MgCrGaS$_{4}$ in Imma, #74, neutral Cr-site vacancy, periodic cell with 28 atoms / GGA-PBEsol / net spin moment of the cell 6 μB / largest spin moment on one atom 2.630 μB
SrVSi$_{2}$O$_{7}$ in P2$_{1}$/m, #11, Al at the vanadium position, sublattice concentration 1/4 / LDA+U (remark: doubtful: the moment doesn't fit the electron count, so bands are partly filled on this k-mesh) / net spin moment of the cell 2.204 μB / largest spin moment on one atom 0.786 μB
Mn$_{2}$FeSi in I4/mmm, #139, neutral Si-site vacancy, periodic cell with 32 atoms / r²SCAN (remark: doubtful: the cell may not be fully relaxed) / net spin moment of the cell 60.22 μB / largest spin moment on one atom 3.328 μB
Ba$_{2}$Bi$_{2}$O$_{2}$Se$_{3}$ in C2/m, #12, Sn at the Bi position, sublattice concentration 1/6 / r2SCAN+D3(BJ)-ATM / net spin moment of the cell 1 μB / largest spin moment on one atom 0.110 μB